Simulation summary

Calculations on the Ba4In2O (001) surface in I41/amd, tetragonal (slab thickness = 22.8 Å) with r2SCAN yield a surface energy γ of 0.5 J/m².
With r²SCAN+rVV10, we obtain for the TiZn (101) surface in P4/mmm, tetragonal (slab thickness = 18.0 Å) a surface energy γ of 2.2 J/m².
Calculations on the LaCuO3 (010) surface in Pbcm, orthorhombic (slab thickness = 12.6 Å) with SevenNet-l3i5 (machine-learned potential) yield a surface energy γ of 0.9 J/m².
With PET-MAD-S 1.6 (machine-learned potential), we obtain for the (100) surface of BaAuAl2Ge in I4mm (11.1 Å film) a surface energy γ of 1.0 J/m².
With r²SCAN+SOC, we obtain for the Y3CuZn2 (110) surface in P4/mmm, tetragonal (slab thickness = 9.8 Å) (remark: doubtful: it includes the strain energy of another functional's geometry) a surface energy γ of 1.1 J/m².
Calculations on the V2CuGa (001) surface in P21/m, monoclinic (slab thickness = 8.3 Å) with PET-OMat-S (machine-learned potential) yield a surface energy γ of 1.0 J/m².
Calculations on the (100) surface of K2NaTiOF5 in I4mm (5.9 Å film) with SevenNet-l3i5 (machine-learned potential) yield a surface energy γ of 0.4 J/m².
Calculations on the MgAg3ZnGa (100) surface in P21/m, monoclinic (slab thickness = 14.8 Å) with r²SCAN+SOC (remark: doubtful: it includes the strain energy of another functional's geometry) yield a surface energy γ of 1.0 J/m².
Calculations on the Ta2Rh2In (001) surface in I4/mmm, tetragonal (slab thickness = 8.4 Å) with HISS (remark: doubtful: it includes the strain energy of another functional's geometry) yield a surface energy γ of 4.4 J/m².
With PBEsol, we obtain for the ordered Ba0.5Ca0.5F (10-10) surface in R-3m, rhombohedral (slab thickness = 7.5 Å) a surface energy γ of 0.5 J/m².
Calculations on the BaYBi (100) surface in I4/mmm, tetragonal (slab thickness = 4.9 Å) with r2SCAN yield a surface energy γ of 0.6 J/m².
With PBEsol, we obtain for the (110) surface of Mn2Ag2AlS6 in C2/m (9.7 Å film) a surface energy γ of 0.7 J/m².
Calculations on the Ta2NbO6 (101) surface in P42/mnm, tetragonal (slab thickness = 8.6 Å) with MACE-MPA-0 (machine-learned potential) yield a surface energy γ of 1.0 J/m².
Calculations on the (11-20) surface of Co2AgAl in P-6m2 (4.0 Å film) with HISS (remark: doubtful: it includes the strain energy of another functional's geometry) yield a surface energy γ of 1.3 J/m².
Calculations on the Cs2MgCl4 (100) surface in I4/mmm, tetragonal (slab thickness = 7.6 Å) with PET-MAD-S 1.6 (machine-learned potential) yield a surface energy γ of 0.3 J/m².
Calculations on the HfZrAuAg (110) surface in P4mm, tetragonal (slab thickness = 9.8 Å) with HSEsol (remark: doubtful: it includes the strain energy of another functional's geometry) yield a surface energy γ of 1.8 J/m².
Calculations on the (10-10) surface of PdNiSn2 in P-3m1 (13.9 Å film) with HSE06 (remark: doubtful: it includes the strain energy of another functional's geometry) yield a surface energy γ of 1.1 J/m².
Calculations on the Tl2Pd3Se4 (110) surface in Fmmm, orthorhombic (slab thickness = 10.8 Å) with r2SCAN yield a surface energy γ of 0.6 J/m².
Calculations on the (100) surface of TaPd8 in I4/mmm (8.2 Å film) with BLYP (remark: doubtful: it includes the strain energy of another functional's geometry) yield a surface energy γ of 1.3 J/m².
Calculations on the (001) surface plane of CuSbS2 (copper antimony disulfide) in C2/c, monoclinic (slab thickness = 8.0 Å) with HSE06 (remark: doubtful: it includes the strain energy of another functional's geometry) yield a surface energy γ of 0.0 J/m².
Calculations on the WTi3C4 (100) surface in I4/mmm, tetragonal (slab thickness = 10.7 Å) with PBEsol yield a surface energy γ of 1.7 J/m².
With PBEsol, we obtain for the Ba2SrTaO6 (010) surface in C2/m, monoclinic (slab thickness = 6.0 Å) a surface energy γ of 0.8 J/m².
Calculations on the HgGe2S2 (11-20) surface in R-3m, rhombohedral (slab thickness = 7.1 Å) with optB88-vdW (remark: doubtful: it includes the strain energy of another functional's geometry) yield a surface energy γ of 0.5 J/m².
Calculations on the PdNi4 (110) surface in I4/mmm, tetragonal (slab thickness = 9.0 Å) with PBEsol yield a surface energy γ of 2.3 J/m².